First-principles data

Task: estimate the r2SCAN+rVV10 result for the reaction O-H* + O-Ti(C5Me5)(OMe)2* → (O)2Ti(C5Me5)(OMe)* + MeOH (later ligand exchange; following O-H* + Ti(C5Me5)(OMe)3 → O-Ti(C5Me5)(OMe)2* + MeOH; the grafted Ti is bonded to one O of the surface) on hydroxylated TiO2 (anatase) (001), 4.7 terminal OH/nm^2 (1.28 nm² cell) (remark: not checked against measurements).
Answer: reaction energy with products at infinite separation 0.59 eV, reaction energy to the separated products at the best site found 0.41 eV, reaction energy to the adsorbed products, before desorption 0.09 eV and desorption energy E_des (gaseous product) 0.49 eV

Task: estimate the r2SCAN+rVV10 result for HfO2:Tm (Pca2₁, 12.5% cation-site substitution, 3.12% of O sites vacant for charge balance) (stress-free, one quasi-random Hf28Tm4O62 cell, uniform polarization reversal with the polar and spacer layers swapping roles) (remark: 4f levels left out).
Answer: average volume per cation in the transition-state structure 33.72 Å³ and calculated Eg (at the transition state) 4.45 eV

Q: What does hybrid DFT (HSE06) give for a substitutional S impurity at the O site (S_O) in wurtzite zinc monoxide (P6_3mc, #186) (charge +1, spin 1/2, about C1 symmetry, nucleus: Zn with 3 O at 1.95 to 1.96 Å and 1 S at 2.26 Å, 2.26 Å from the atom with the most spin) (remark: this charge is never the stable one; not fully relaxed; probably depends on the cell's size; sensitive to the k-mesh; the isotropic part lacks core polarization)?
A: The ⁶⁷Zn A-tensor principal value closest to zero is -8.72 MHz, the middle ⁶⁷Zn A-tensor principal value (ordered by magnitude) is -9.45 MHz and the ⁶⁷Zn HFC tensor eigenvalue of greatest magnitude is -12.5 MHz.

Q: What does RPBE//rev-vdW-DF2 give for the reaction SiHCl3* → SiCl3* + H* on Si-terminated NbSi2(10-12) precovered with 3.9 N(CH3)2 per nm² (1.53 nm² cell) (remark: the surface itself rearranges; the barrier may be too low, as DFT didn't follow the whole path)?
A: The Ea,app (from the gas-phase reactant) is 1.66 eV.